First-principles data

Task: estimate the RPBE result for Cu substituting for Si at the coincidence interface of tetragonal MoSi$_{2}$(110) with Ti-terminated TiN(111) (one impurity atom per 0.71 nm², near-coincidence match of 4:9 surface cells, in-plane rotation 0.1°, misfit accommodated by straining TiN 0.9% and 0.6%) (remark: the same calculation in r2SCAN missed its lab check; an idealized interface, with no sites tried inside the TiN; the conductor would break within itself first).
Answer: Δ(2γ_int) per solute atom in the Rice-Wang model, solute on the MoSi$_{2}$ fracture surface (negative = embrittling) -0.60 eV

Task: estimate the r2SCAN+rVV10 result for Ti(OiPr)4 adsorbed on a free monolayer of h-BN (non-dissociative adsorption, θ = 0.74 nm⁻²).
Answer: shortest non-bonded adsorbate Ti to surface N distance 3.67 Å and largest change in Ti–O bond distance upon adsorption -0.011 Å

Task: estimate the r2SCAN+SOC + Boltzmann transport with a constant mean free path result for MoZrGe (space group Pnma) (r2SCAN-optimized geometry with lattice parameters b < a < c) (remark: the same calculation in r2SCAN missed its lab check).
Answer: Hall carrier density at 295 K from the absolute value of the average Hall coefficient 7.65 ×10²² cm⁻³ and Hall mobility μ$_{H}$ at 295 K per nanometer of mean free path 0.351 cm²/(V s)

Q: What does r2SCAN+rVV10 give for Bi single atom on pristine 1H-phase WSe$_{2}$ monolayer, free-standing (remark: this method missed its lab check)?
A: The maximum binding energy over all sites, relative to the free atom (positive = bound) is 0.29 eV, the energy at the penetration transition state, referenced to the free atom is 6.44 eV, the energy relative to bulk Bi at its deepest site is 2.26 eV and the formation energy of the pass-through transition state, referenced to bulk Bi is 8.99 eV.